DFT results

| Formula | Space group | Case | Method | Remark | Surface energy σ [J/m²] |
|---|---|---|---|---|---|
| SrTiIr(100) | No. 129 | 4.3 Å thin film | SCAN+rVV10 | doubtful: it includes the strain energy of another functional's geometry | 1.2 |
| MoIr(110) | No. 123 | 7.7 Å thin film | MACE-MPA-0 (machine-learned potential) | - | 3.1 |
| TiTaCu(100) | No. 129 | 4.8 Å thin film | DFT-HSE06 | doubtful: it includes the strain energy of another functional's geometry | 2.3 |
| CaAuSb(11-20) | No. 186 | 9.3 Å thin film | AM05 | - | 0.9 |
| Mg5La2Y(110) | No. 139 | 7.7 Å thin film | DFT-HSE06 | doubtful: it includes the strain energy of another functional's geometry | 0.9 |
| Cu3SbTe4(110) | No. 31 | 11.1 Å thin film | BEEF-vdW | doubtful: it includes the strain energy of another functional's geometry | 0.3 |
| NiIn6Bi2(10-10) | No. 189 | 20.6 Å thin film | N12 | doubtful: it includes the strain energy of another functional's geometry | 0.3 |
| cesium hexachloroselenate(110) | No. 225 | 14.5 Å thin film | DFT-r2SCAN | - | 0.1 |
| Ag2SnSe3 | Cmc21 | (010) surface, 11.0 Å film | DFT (LDA) | doubtful: it includes the strain energy of another functional's geometry | 0.4 |
| bismuth dioxide(001) | No. 15 | 6.6 Å thin film | DFT-r2SCAN | - | 1.0 |
| ordered Ga0.5Al1.5NP(11-20) | No. 156 | 8.7 Å thin film | PBEsol+D3(BJ) | doubtful: it includes the strain energy of another functional's geometry | 0.9 |
| Au3Cu7 | C2/m | (100) surface, 13.3 Å film | DFT-r2SCAN | - | 1.4 |
| CdHg2Te3 | F222 | (110) surface, 7.5 Å film | DFT-r2SCAN | - | 0.0 |
| Pt2Ag(10-10) | No. 164 | 11.9 Å thin film | r2SCAN+SOC | doubtful: it includes the strain energy of another functional's geometry | 1.6 |
| Ag7In6(10-11) | No. 166 | 14.4 Å thin film | BEEF-vdW | doubtful: it includes the strain energy of another functional's geometry | 0.5 |
| SrZnSn2(110) | No. 11 | 9.8 Å thin film | DFT-PBEsol | doubtful: the cells may differ in a second way, such as a distortion that only some of them made, so their differences needn't come from the stated change | 0.6 |
| Zr3GaN | Cmcm | (110) surface, 9.7 Å film | DFT (LDA) | doubtful: it includes the strain energy of another functional's geometry | 2.4 |
| YWC2(110) | No. 62 | 5.8 Å thin film | HSE12s+SOC | doubtful: it includes the strain energy of another functional's geometry | 2.4 |
| Hf2Zr7(10-10) | No. 189 | 22.4 Å thin film | PET-OMat-S (machine-learned potential) | - | 1.7 |
| Cr2InCl6(11-20) | No. 162 | 6.2 Å thin film | DFT (LDA) | doubtful: it includes the strain energy of another functional's geometry | 0.3 |
| Zr3Rh2NiGa3 | P-62m | (10-10) surface, 6.2 Å film | DFT-r2SCAN | - | 2.1 |
| GaAl4N2As3(11-20) | No. 160 | 7.3 Å thin film | vdW-DF3-opt2 | doubtful: it includes the strain energy of another functional's geometry | 0.3 |
| LaAuAs(11-20) | No. 156 | 8.8 Å thin film | DFT-r2SCAN | doubtful: it includes the strain energy of another functional's geometry | 0.8 |
| Cd5S2Se3 | R3m | (11-20) surface, 8.5 Å film | MS2 | doubtful: it includes the strain energy of another functional's geometry | 0.3 |